corundum (Al2O3), carbon-vacancy pair (C_Al–V_O), charge 0, spin 1/2, about C1 symmetry, nucleus: O with 3 Al at 1.76 to 1.84 Å, 2.75 Å from the atom with the most spin by DD-PBE0 on HSE06 geometries (remark: this charge is never the stable one) => isotropic ¹⁷O hyperfine coupling a -10.1 MHz, axial ¹⁷O hyperfine coupling b (A∥ = a + 2b) -3.13 MHz, quadrupole coupling eQVzz/h of ¹⁷O 3.78 MHz, net spin on the atom (in its Voronoi cell) 0.020 electrons
non-crystalline InGaZnO4, O atom (bonded to 3 In and 1 Ga; 3.31 Å from the defect) at interstitial H (charge -1; as a hydroxyl; nearest metals Zn at 2.1 Å, Ga at 2.4 Å, In at 2.5 Å, Zn at 2.6 Å and Zn at 2.7 Å) by r2SCAN (remark: such values missed their lab check; a learned potential made the glass; metals trap two of the electrons, and in HSE06 such forms are almost never as stable as charge +1; includes a lasting rearrangement of the glass) => quadrupole coupling C_Q of ¹⁷O 1.44 MHz, field-gradient asymmetry η 0.29
gas-phase reaction BH2I → BH2 + I by a collision-limit estimate on CCSD(T)//PBE0-D3(BJ) with Lindemann falloff (remark: not checked against measurements) => log10 of an upper bound on the rate constant in s⁻¹ (300 °C, in 100 Pa of N2) -21.0
4-formula-unit perovskite SrTiO3 cell containing 1 Zn and 2 Ta in place of Ti atoms, lowest-energy config. found, stress = 0, SG P1, pseudocubic a ≤ b ≤ c, single domain, 0 K, const. strain by PBEsol (remark: the same calculation in r2SCAN+rVV10 missed its lab check; functionals disagree on whether it's polar; the cell is polar, so this may be a frozen ferroelectric's response; omits the quantum motion that keeps real SrTiO3 non-polar) => permittivity between fields of ±1 MV/cm (along a) 125, polarization induced by 1 MV/cm (along a, in the stiffer sense) 9.63 μC/cm², energy density stored at 1 MV/cm (along a, in the stiffer sense) 3.54 J/cm³, polarization induced by 1 MV/cm (along a, in the softer sense) 12.28 μC/cm², energy density stored at 1 MV/cm (along a, in the softer sense) 3.51 J/cm³
clean InP(001)-(2×4) with surface heterodimers, reaction H2S(g) → SH* + H* (dissociative adsorption; SH goes to the In atom and H to the P atom) at the two atoms of one dimer (bare In and bare P), 2.77 nm² simulation cell by HSE06-D3(BJ)//r²SCAN+rVV10 (remark: r2SCAN+rVV10 missed its lab check on barriers) => activation barrier (from the adsorbed state) 0.36 eV, transition-state energy (relative to the separated reactants) -0.22 eV, reverse barrier 0.98 eV
Br atom adsorbed on Mo(110) at a Br precoverage of 5.3 nm⁻², periodic surface cell of 1.12 square nanometres by r²SCAN+rVV10//rev-vdW-DF2 (remark: the same calculation in rev-vdW-DF2 missed its lab check on clean surfaces; the layer rearranges into a higher form than its reference, and a lower one may exist) => adsorption energy (negative if bound) -3.60 eV, change in adsorption energy from the clean surface (positive if weaker) 0.64 eV
pristine m-HfO2(-111), ordered monolayer of the thiol C7H8S (R-SH → RS* + H*, R = benzyl, H* on a surface anion), surface density 4.58 molecules per nm², 2 in each cell by BEEF-vdW on rev-vdW-DF2 geometries (remark: not checked against measurements; protons moved, so the layer isn't quite the equation's product) => reaction energy per molecule (from the uncoated surface and the gas, negative if favourable) -1.01 eV
vacuum-separated ZrO2 (110) slab containing 6 cation planes and constructed from the tetragonal structure (space group P42/nmc), Miller indices referred to a 3.6 × 3.6 × 5.2 Å cell, 2 NH3 adsorbed per 26 Å² surface cell on each side by LDA on r²SCAN+rVV10 geometries (remark: not checked against measurements) => energy of the crystal that it was cut from relative to the bulk monoclinic (P21/c) phase 54.7 meV per cation